Calculations on IrAu (Pm3̄m) with MACE-MPA-0 (machine-learned potential) yield a formation energy of 0.64 eV/atom.

With revTPSS, we obtain for W3ReS6Se2 (P3m1) (remark: doubtful: it includes the strain energy of another functional's geometry) a formation energy of -0.62 eV/atom.

With PBE+U, we obtain for Na2Li3MnO4 (Aea2) a formation energy of -1.86 eV/atom.

Calculations on LaPt₅ (P6/mmm) with SevenNet-l3i5 (machine-learned potential) yield a formation energy of -0.78 eV/atom.

Calculations on PdN6H12O4 (C2/m) with r2SCAN+rVV10 yield a formation energy of -0.38 eV/atom.

Calculations on Ru₂CoNi (P4/mmm) with DFT (LDA) (remark: doubtful) yield a formation energy of 0.31 eV/atom.

Calculations on ZrMoN₂ (P6̄m2) with r2SCAN+D3(BJ)+SOC yield a formation energy of -1.06 eV/atom.

With PBE+D3(BJ), we obtain for Ti₂SSe₃ (P3m1) a formation energy of -1.06 eV/atom.